r2SCAN+rVV10 predicts that the band of the umbrella of CH3 bonded to C (one mode per cell) at the reacting site after the step EtSH → SEt* + H* (EtSH dissociates at a bond to H) on clean Mo(110) (supercell cross-section 1.1 nm²) (remark: such values missed their lab check in r2SCAN+rVV10; the product may have lower forms) has a harmonic vibrational frequency of 1390 cm^-1.
ωB97X-D3(BJ) gives gaseous RhHF2⁻ (doublet, anion of: difluorohydridorhodium) a harmonic frequency ω_1 (of 6 modes, lowest first) of 145 cm^-1, a harmonic frequency ω_2 (of 6 modes, lowest first) of 204 cm^-1, a harmonic frequency ω_3 (of 6 modes, lowest first) of 483 cm^-1, a harmonic frequency ω_4 (of 6 modes, lowest first) of 517 cm^-1, a harmonic frequency ω_5 (of 6 modes, lowest first) of 611 cm^-1 and a harmonic frequency ω_6 (of 6 modes, lowest first) of 2183 cm^-1.
r2SCAN+rVV10 gives the band of the symmetric Si-H stretch of SiH3 bonded to Si (2 modes per cell) at the reacting site after the step Si2H6(g) → SiH3* + SiH3* (at an adatom and the nearest rest atom (bare Si and bare Si)) on clean Si(111)-2×2 with adatoms (supercell cross-section 1.5 nm²) (remark: the product may have lower forms) a harmonic band position averaged over modes with intensities as weights of 2197 cm^-1, an anharmonic frequency (Morse estimate) of 2120 cm^-1 and a harmonic wavenumber after deuteration (H → D) of 1562 cm^-1.
PBEsol gives the band of the Si-O stretch of O bonded to three Al and Si (mixed with the skeletal bend at Al bonded to six O; symmetric Al-O stretch of O bonded to three Al and Si; one mode per cell) at the reacting site after the step SiMe3(NMe2) → SiMe3* + NMe2* on clean alpha-Al2O3 (0001) (supercell cross-section 1.4 nm²) (remark: such values missed their lab check in r2SCAN+rVV10; the product may have lower forms; less sure, as it couples to atoms that were held) a harmonic vibrational frequency of 685 cm^-1.
r2SCAN gives the vacancy–carbon complex (V_Si–C_Si) in 4H-SiC (4H polytype, charge -1, Cs symmetry, local vibrational mode: the 3rd highest of 3, mostly of atoms other than the defect's C, in a phonon gap) (remark: its lab check passed, but had no case like this; the ground state's spin is unsure) a harmonic frequency of 646 cm^-1 and a vibrational frequency in the harmonic approximation with the defect's C labelled as ¹³C rather than ¹²C of 646 cm^-1.
r2SCAN+rVV10 predicts that the band of the skeletal bend at N bonded to two C and Si (mixed with the skeletal bend at Si bonded to two C, N and O; one mode per cell) at the reacting site after the step O-H* + SiMe2(NMe2)2 → O-SiMe2(NMe2)* + HNMe2 on (101)-oriented alpha-cristobalite SiO2 with 4.9 Q3 Si-OH surface sites per nm² (supercell cross-section 1.6 nm²) (remark: such values missed their lab check in r2SCAN+rVV10; the product may have lower forms; less sure, as it couples to atoms that were held) has a harmonic vibrational frequency of 420 cm^-1 and a harmonic wavenumber after deuteration (H → D) of 380 cm^-1.
HSE06 at r2SCAN's lattice gives N on O's site next to Y on Ti's site in anatase TiO2 in I41/amd (charge +1, C1 symmetry, local vibrational mode: the only one, mainly a stretch of O-N) (remark: its lab check passed, but had no case like this) a harmonic frequency of 1209 cm^-1.
ωB97X-D3(BJ) gives gaseous GaFCl⁺ (singlet, cation of: chlorofluorogallium) a harmonic frequency ω_1 (of 4 modes, lowest first) of 148 cm^-1, a harmonic frequency ω_2 (of 4 modes, lowest first) of 149 cm^-1, a harmonic frequency ω_3 (of 4 modes, lowest first) of 507 cm^-1 and a harmonic frequency ω_4 (of 4 modes, lowest first) of 852 cm^-1.
PBEsol at r2SCAN's lattice gives Si on Hf's site next to interstitial N in monoclinic HfO2 in P21/c (charge +1, C1 symmetry, local vibrational mode: the 3rd highest of 4, mainly a stretch of O-Si) (remark: its lab check passed, but had no case like this) a harmonic frequency of 856 cm^-1.
rev-vdW-DF2 gives the band of the Ga-F stretch of F bonded to Ga (4 modes per cell) on fluorinated β-Ga2O3(010), with 2.9 terminal F and 8.7 bridging F per nm² (supercell cross-section 1.4 nm²) (remark: such values missed their lab check in r2SCAN+rVV10) a harmonic band position averaged over modes with intensities as weights of 653 cm^-1.
rev-vdW-DF2 predicts that the band of the antisymmetric C-H stretch of CH3 bonded to N (the lower in wavenumber of 2 such; 2 modes per cell) at the reacting site after the step N-H* + Hf(NEtMe)4 → N-Hf(NEtMe)3* + HNEtMe on β-Si3N4(0001) with 6.0 NH2/nm² and 6.0 NH/nm² (supercell cross-section 1.5 nm²) (remark: such values missed their lab check in r2SCAN+rVV10; the product may have lower forms) has a harmonic band position averaged over modes with intensities as weights of 2872 cm^-1.
RPBE at r2SCAN's lattice gives the silicon–silicon complex (Si_Ga–Si_As) in zinc-blende GaAs (charge 0, C3v symmetry, local vibrational mode: the 2nd highest of 4, 2-fold degenerate) a harmonic wavenumber for a supercell of 64 lattice sites with single-k-point sampling of 392 cm^-1.
ωB97X-D3(BJ) predicts that gaseous AsH(OH)⁻ (singlet, anion of: hydrido(hydroxo)arsenic) has a harmonic frequency ω_1 (of 6 modes, lowest first) of 383 cm^-1, a harmonic frequency ω_2 (of 6 modes, lowest first) of 557 cm^-1, a harmonic frequency ω_3 (of 6 modes, lowest first) of 793 cm^-1, a harmonic frequency ω_4 (of 6 modes, lowest first) of 953 cm^-1, a harmonic frequency ω_5 (of 6 modes, lowest first) of 2054 cm^-1 and a harmonic frequency ω_6 (of 6 modes, lowest first) of 3911 cm^-1.
PBEsol predicts that the band of the scissor of SiH2 bonded to two Si (mixed with the scissor of SiH2 bonded to Si; one mode per cell) at the reacting site after the step Si2H6(g) → Si2H5* + H* (at the two atoms of one dimer (bare Si and bare Si)) on clean Si0.75Ge0.25(001)-2×1 (supercell cross-section 2.4 nm²) (remark: the product may have lower forms) has a harmonic vibrational frequency of 861 cm^-1.
PBEsol gives the band of the torsion of SH2 bonded to Zn (2 modes per cell) on zincblende ZnS(110) surface with one H2S adsorbed per surface Zn atom and 1/3 of the molecules dissociated to SH + H (supercell cross-section 1.2 nm²) a harmonic band position averaged over modes with intensities as weights of 373 cm^-1.
PBEsol at r2SCAN's lattice gives the silicon–nitrogen complex (Si_Ga–N_O) in InGaZnO4 in P2/m, No. 10 (Ga and Zn ordered in rows, charge +1, C1 symmetry, local vibrational mode: the highest of 4, mainly a stretch of O-Si) (remark: its lab check passed, but had no case like this) a harmonic frequency of 834 cm^-1.
PBEsol gives the band of the bend of SiH bonded to two Ge and Si (2 modes per cell) at the reacting site after the step SiH2Cl2(g) → SiHCl2* + H* (at the two atoms of one dimer (bare Si and bare Si)) on clean Si0.25Ge0.75(001)-2×1 (supercell cross-section 2.5 nm²) (remark: the product may have lower forms) a harmonic band position averaged over modes with intensities as weights of 573 cm^-1.
r2SCAN+rVV10 gives the band of the torsion of OH bonded to Sn (3 modes per cell) on hydroxylated rutile SnO2(110), with 4.7 terminal OH and 4.7 bridging OH per nm² (supercell cross-section 1.3 nm²) (remark: such values missed their lab check in r2SCAN+rVV10) a harmonic band position averaged over modes with intensities as weights of 575 cm^-1 and a harmonic wavenumber after deuteration (H → D) of 427 cm^-1.
ωB97X-D3(BJ) predicts that gaseous AsCl2Br (name: bromodichloroarsine) has a harmonic frequency ω_1 (of 6 modes, lowest first) of 130 cm^-1, a harmonic frequency ω_2 (of 6 modes, lowest first) of 143 cm^-1, a harmonic frequency ω_3 (of 6 modes, lowest first) of 184 cm^-1, a harmonic frequency ω_4 (of 6 modes, lowest first) of 314 cm^-1, a harmonic frequency ω_5 (of 6 modes, lowest first) of 415 cm^-1 and a harmonic frequency ω_6 (of 6 modes, lowest first) of 432 cm^-1.
ωB97X-D3(BJ) predicts that gaseous CF3⁻ (singlet, anion of: trifluoromethyl radical) has a harmonic frequency ω_1 (of 6 modes, lowest first) of 454 cm^-1, a harmonic frequency ω_2 (of 6 modes, lowest first) of 455 cm^-1, a harmonic frequency ω_3 (of 6 modes, lowest first) of 621 cm^-1, a harmonic frequency ω_4 (of 6 modes, lowest first) of 790 cm^-1, a harmonic frequency ω_5 (of 6 modes, lowest first) of 791 cm^-1 and a harmonic frequency ω_6 (of 6 modes, lowest first) of 990 cm^-1.
PBEsol at r2SCAN's lattice predicts that a nitrogen interstitial defect in diamond (C) (charge +1, C2 but nearly C2v symmetry, local vibrational mode: the 3rd highest of 3) has a harmonic frequency of 1413 cm^-1.
r2SCAN+rVV10 gives the band of the bend of NH bonded to C and two Cu (the highest in wavenumber of 4 such; one mode per cell) at the reacting site after the step aniline → NHPh* + H* (aniline dissociates at a bond to H) on bare Cu(111) (0.9 nm² cell) (remark: such values missed their lab check in r2SCAN+rVV10; the product may have lower forms) a harmonic vibrational frequency of 1207 cm^-1 and a harmonic wavenumber after deuteration (H → D) of 942 cm^-1.
r2SCAN+rVV10 predicts that the band of the O-H stretch of weakly hydrogen-bonded OH bonded to three Mg (one mode per cell) at the reacting site after the step O-H* + MoO2Cl2 → O-MoO2Cl* + HCl on hydroxylated MgO(111), with 13.1 bridging OH per nm² (supercell cross-section 0.9 nm²) (remark: such values missed their lab check in r2SCAN+rVV10; the product may have lower forms) has a harmonic vibrational frequency of 3784 cm^-1 and a harmonic wavenumber after deuteration (H → D) of 2756 cm^-1.
RPBE at r2SCAN's lattice predicts that the hydrogen–chlorine complex (H_i–Cl_O) in baddeleyite (ZrO2) (charge +2, at a 3-fold site of O, C1 symmetry, local vibrational mode: the 2nd highest of 2, a bend or wag of H across its bond to O) has a harmonic frequency of 868 cm^-1.